DFT results

1. tetragonal W2B (I4/mcm), -1.5% axial strain in the [001] direction: DFT (r2SCAN) density of states within about 0.2 eV of the Fermi level 0.546 states/eV per atom, energy relative to the unstrained cell 3.637 meV/atom, uniaxial stress, positive in tension -6.163 GPa
2. tetragonal TaAlGe (I4mm): DFT (r2SCAN) density of states within about 0.2 eV of the Fermi level 0.740 states/eV per atom, mean Fermi velocity 3.936 10⁵ m/s
3. tetragonal Ta3Ir4Al (P4/mmm): SOGGA density of states within about 0.2 eV of the Fermi level 0.587 states/eV per atom
4. cubic MoFe4Au (F-43m), +2% (001) biaxial strain: DFT (r2SCAN) (remark: doubtful) density of states within about 0.2 eV of the Fermi level 0.744 states/eV per atom, spin polarisation near the Fermi level -27.67 %, largest spin moment on one atom 2.606 μB, energy relative to the unstrained cell 7.478 meV/atom, mean in-plane stress, positive in tension 4.618 GPa
5. rhombohedral BiSe2 (R-3m): HSE06+D3(BJ) density of states within about 0.2 eV of the Fermi level 0.584 states/eV per atom
6. tetragonal Ba2Pt3CuSn4 (P-4m2): r²SCAN-L density of states within about 0.2 eV of the Fermi level 0.503 states/eV per atom
7. Ru2CuAl4 (I4/mmm): hybrid DFT (HSE06) density of states within about 0.2 eV of the Fermi level 0.298 states/eV per atom
8. trigonal Nb2Co (P-3m1): LDA (VWN) density of states within about 0.2 eV of the Fermi level 1.032 states/eV per atom, spin polarisation near the Fermi level 20.73 %, largest spin moment on one atom 0.913 μB
9. VMo2S4 (C2/m), +2.4% uniaxial strain along [001]: DFT-PBEsol density of states within about 0.2 eV of the Fermi level 0.540 states/eV per atom, spin polarisation near the Fermi level -7.72 %, largest spin moment on one atom 1.290 μB, energy relative to the unstrained cell 4.876 meV/atom, uniaxial stress, positive in tension 4.414 GPa
10. orthorhombic YbNiIn2 (Cmcm), -3% axial strain in the [010] direction: DFT (r2SCAN) (remark: doubtful) density of states within about 0.2 eV of the Fermi level 2.180 states/eV per atom, energy relative to the unstrained cell 4.235 meV/atom
11. tetragonal HfAlN (P4/nmm): DFT (r2SCAN) density of states within about 0.2 eV of the Fermi level 0.287 states/eV per atom, shear modulus (Hill average) 95.65 GPa, Young's modulus (Hill average) 236.3 GPa, elastic constant C11 349.6 GPa, elastic constant C12 147.4 GPa, elastic constant C13 87.69 GPa
12. NaCl-type CrC: DFT (LDA) density of states within about 0.2 eV of the Fermi level 1.067 states/eV per atom, mean Fermi velocity 3.127 10⁵ m/s, largest spin moment on one atom 0.088 μB
13. Pt2Tl3 (P-3m1): hybrid DFT (HSE06) density of states within about 0.2 eV of the Fermi level 0.189 states/eV per atom, shear modulus (Hill average) 17.00 GPa, Young's modulus (Hill average) 47.92 GPa, elastic constant C11 95.77 GPa, elastic constant C12 79.68 GPa, elastic constant C13 72.17 GPa
14. Mo2Cu3 (P4/nmm): SCAN density of states within about 0.2 eV of the Fermi level 0.610 states/eV per atom
15. cubic MoCu3 (Pm-3n): optB88-vdW density of states within about 0.2 eV of the Fermi level 0.776 states/eV per atom, spin polarisation near the Fermi level -25.77 %, largest spin moment on one atom 1.929 μB
16. monoclinic CoPdAu2Sn4 (C2/m): vdW-DF-C09 density of states within about 0.2 eV of the Fermi level 0.558 states/eV per atom
17. Bi2Te3 (C2/m), at 1 GPa: rev-vdW-DF2 density of states within about 0.2 eV of the Fermi level 0.075 states/eV per atom
18. tetragonal SrNiCoSn2 (P4/nmm), +1% (001) biaxial strain: DFT (r2SCAN) density of states within about 0.2 eV of the Fermi level 0.819 states/eV per atom, energy relative to the unstrained cell 0.898 meV/atom, mean in-plane stress, positive in tension 0.871 GPa
19. trigonal VWCN (P3m1), +0.8% axial strain in the [1-100] direction: DFT-PBEsol density of states within about 0.2 eV of the Fermi level 0.549 states/eV per atom, energy relative to the unstrained cell 0.787 meV/atom, uniaxial stress, positive in tension 3.232 GPa
20. V3S2Te4 (P3m1), on the lattice of Nb3S2Te4: DFT (LDA) density of states within about 0.2 eV of the Fermi level 0.825 states/eV per atom, spin polarisation near the Fermi level -13.20 %, largest spin moment on one atom 0.668 μB
21. tetragonal Zr2WSi2 (P4/mbm), +2.4% (001) biaxial strain: vdW-DF density of states within about 0.2 eV of the Fermi level 0.368 states/eV per atom, energy relative to the unstrained cell 18.74 meV/atom, mean in-plane stress, positive in tension 6.790 GPa
22. tetragonal AmNTe (P4/nmm): DFT (LDA) density of states within about 0.2 eV of the Fermi level 0.771 states/eV per atom, spin polarisation near the Fermi level 42.79 %, largest spin moment on one atom 4.481 μB
23. Ni2In-type MnFeGe (P63/mmc), +1% axial strain in the [1-100] direction: DFT (r2SCAN) density of states within about 0.2 eV of the Fermi level 0.379 states/eV per atom, spin polarisation near the Fermi level 6.19 %, largest spin moment on one atom 3.451 μB, energy relative to the unstrained cell -48.06 meV/atom, uniaxial stress, positive in tension -0.179 GPa
24. alpha-MoB: HISS density of states within about 0.2 eV of the Fermi level 0.260 states/eV per atom
25. tetragonal VNb7 (P4/mmm): vdW-DF-cx density of states within about 0.2 eV of the Fermi level 1.620 states/eV per atom
26. LaRu2FeO6 (R3), -2.4% biaxial strain in the (0001) plane: DFT-PBEsol density of states within about 0.2 eV of the Fermi level 0.511 states/eV per atom, spin polarisation near the Fermi level 76.58 %, largest spin moment on one atom 3.587 μB
27. tetragonal ScNiGa5 (P4/mmm): hybrid DFT (HSE06) density of states within about 0.2 eV of the Fermi level 0.331 states/eV per atom, shear modulus (Hill average) 49.05 GPa, Young's modulus (Hill average) 125.6 GPa, elastic constant C11 182.1 GPa, elastic constant C12 38.51 GPa, elastic constant C13 57.25 GPa
28. monoclinic CoCu (C2): DFT-PBEsol density of states within about 0.2 eV of the Fermi level 0.910 states/eV per atom, spin polarisation near the Fermi level -63.19 %, largest spin moment on one atom 1.621 μB
29. Zr2InN (P63/mmc), -1% uniaxial strain along [0001]: MGGAC density of states within about 0.2 eV of the Fermi level 0.401 states/eV per atom
30. TiCo2As2 (P-3m1), +1% uniaxial strain along [1-100]: DFT-PBEsol density of states within about 0.2 eV of the Fermi level 0.812 states/eV per atom, energy relative to the unstrained cell 0.581 meV/atom, uniaxial stress, positive in tension 1.405 GPa
31. WGaCl6 (F-43m): DFT-PBEsol density of states within about 0.2 eV of the Fermi level 0.867 states/eV per atom
32. tetragonal Co3Al2 (P4/mmm): LDA (VWN) density of states within about 0.2 eV of the Fermi level 0.701 states/eV per atom, spin polarisation near the Fermi level -33.61 %, largest spin moment on one atom 1.771 μB